DFT results

Calculations on the (001) surface of Mg2Si (space group Pnma) (16.0 Å film) with r²SCAN+D4 (remark: doubtful: it includes the strain energy of another functional's geometry) yield a surface energy γ of 0.88 J/m2.